crystal  method  remark  n-SBH [eV]  p-SBH [eV]
Zr2Ga/4H-SiC (0001)  r2SCAN with HSE06 band edges  this method failed its lab check  0.97  2.17